When conduction-band electrons in barium pentatitanate (P2_1/c) is calculated with r2SCAN+SOC, the Seebeck coefficient (1e+18 cm⁻³ doping, 600 K) is -718 μV/K, the Seebeck coefficient (1e+19 cm⁻³ doping, 600 K) is -519 μV/K, the Seebeck coefficient (1e+20 cm⁻³ doping, 600 K) is -323 μV/K and the Seebeck coefficient (1e+21 cm⁻³ doping, 600 K) is -137 μV/K.
We ran HSE06+SOC on p-type carriers in disodium hydrogen phosphite (P2_1/c) (remark: The holes are so heavy that they may hop rather than move in bands, which the calculation assumes) and found that its Seebeck coefficient (1e+18 cm⁻³ doping, 600 K) is 821 μV/K, its Seebeck coefficient (1e+19 cm⁻³ doping, 600 K) is 623 μV/K, its Seebeck coefficient (1e+20 cm⁻³ doping, 600 K) is 425 μV/K and its Seebeck coefficient (1e+21 cm⁻³ doping, 600 K) is 231 μV/K.
When conduction-band electrons in Rb3SiF7 (P4/mbm) is calculated with HSE06+SOC, the Seebeck coefficient (1e+18 cm⁻³ doping, 600 K) is -495 μV/K, the Seebeck coefficient (1e+19 cm⁻³ doping, 600 K) is -300 μV/K and the Seebeck coefficient (1e+20 cm⁻³ doping, 600 K) is -124 μV/K.
We ran r2SCAN+SOC on holes in Ag2HgSnSe4 (Pmn21) (remark: The undoped crystal's own electrons and holes change the coefficient by 10 μV/K or more up to 10¹⁹ per cm³ at 300 K, up to 10²⁰ at 600 K and up to 10²⁰ at 900 K, and the second set's often at heavier doping and lower temperature too. Those values, of which some even have their sign reversed, hang on the gap, and on giving electrons and holes the same relaxation time. r2SCAN usually makes a gap too narrow. HSE06 gives these bands a gap of 0.41 eV) and found that its Seebeck coefficient (1e+18 cm⁻³ doping, 600 K) is -48 μV/K, its Seebeck coefficient (1e+19 cm⁻³ doping, 600 K) is 25 μV/K, its Seebeck coefficient (1e+20 cm⁻³ doping, 600 K) is 159 μV/K and its Seebeck coefficient (1e+21 cm⁻³ doping, 600 K) is 93 μV/K.
We ran r2SCAN+SOC on p-type carriers in HgAs2O6 (P-31m) and found that its Seebeck coefficient (1e+18 cm⁻³ doping, 600 K) is 802 μV/K, its Seebeck coefficient (1e+19 cm⁻³ doping, 600 K) is 604 μV/K, its Seebeck coefficient (1e+20 cm⁻³ doping, 600 K) is 405 μV/K and its Seebeck coefficient (1e+21 cm⁻³ doping, 600 K) is 206 μV/K.
When holes in kieserite-type MgSeO4·H2O (C2/c) is calculated with r2SCAN+SOC, the Seebeck coefficient (1e+18 cm⁻³ doping, 600 K) is 776 μV/K, the Seebeck coefficient (1e+19 cm⁻³ doping, 600 K) is 578 μV/K, the Seebeck coefficient (1e+20 cm⁻³ doping, 600 K) is 381 μV/K and the Seebeck coefficient (1e+21 cm⁻³ doping, 600 K) is 197 μV/K.
We ran HSE06+SOC on conduction-band electrons in stibioclaudetite (SbAsO3) and found that its Seebeck coefficient (1e+18 cm⁻³ doping, 600 K) is -654 μV/K, its Seebeck coefficient (1e+19 cm⁻³ doping, 600 K) is -457 μV/K, its Seebeck coefficient (1e+20 cm⁻³ doping, 600 K) is -264 μV/K and its Seebeck coefficient (1e+21 cm⁻³ doping, 600 K) is -102 μV/K.
When holes in CsNbF6 (R-3) is calculated with r2SCAN+SOC (remark: The holes are so heavy that they may hop rather than move in bands, which the calculation assumes), the Seebeck coefficient (1e+18 cm⁻³ doping, 600 K) is 931 μV/K, the Seebeck coefficient (1e+19 cm⁻³ doping, 600 K) is 733 μV/K, the Seebeck coefficient (1e+20 cm⁻³ doping, 600 K) is 535 μV/K and the Seebeck coefficient (1e+21 cm⁻³ doping, 600 K) is 336 μV/K.
We ran r2SCAN+SOC on conduction-band electrons in wurtzite gallium antimonide (remark: The undoped crystal's own electrons and holes change the coefficient by 10 μV/K or more up to 10¹⁸ per cm³ at 600 K and up to 10¹⁹ at 900 K, and the second set's often at heavier doping and lower temperature too. Those values hang on the gap, and on giving electrons and holes the same relaxation time. r2SCAN usually makes a gap too narrow. HSE06 gives these bands a gap of 0.50 eV) and found that its Seebeck coefficient (1e+18 cm⁻³ doping, 600 K) is -247 μV/K, its Seebeck coefficient (1e+19 cm⁻³ doping, 600 K) is -218 μV/K, its Seebeck coefficient (1e+20 cm⁻³ doping, 600 K) is -143 μV/K and its Seebeck coefficient (1e+21 cm⁻³ doping, 600 K) is -81 μV/K.
When p-type carriers in cubic hafnia is calculated with HSE06+SOC, the Seebeck coefficient (1e+18 cm⁻³ doping, 600 K) is 715 μV/K, the Seebeck coefficient (1e+19 cm⁻³ doping, 600 K) is 517 μV/K, the Seebeck coefficient (1e+20 cm⁻³ doping, 600 K) is 321 μV/K and the Seebeck coefficient (1e+21 cm⁻³ doping, 600 K) is 144 μV/K.
We ran r2SCAN+SOC on holes in Sr2AlSbO6 (Fm-3m) and found that its Seebeck coefficient (1e+18 cm⁻³ doping, 600 K) is 792 μV/K, its Seebeck coefficient (1e+19 cm⁻³ doping, 600 K) is 593 μV/K, its Seebeck coefficient (1e+20 cm⁻³ doping, 600 K) is 396 μV/K and its Seebeck coefficient (1e+21 cm⁻³ doping, 600 K) is 203 μV/K.
When p-type carriers in LaAs2P (Pm) is calculated with HSE06+SOC, the Seebeck coefficient (1e+18 cm⁻³ doping, 600 K) is 12 μV/K, the Seebeck coefficient (1e+19 cm⁻³ doping, 600 K) is 65 μV/K, the Seebeck coefficient (1e+20 cm⁻³ doping, 600 K) is 160 μV/K and the Seebeck coefficient (1e+21 cm⁻³ doping, 600 K) is 95 μV/K.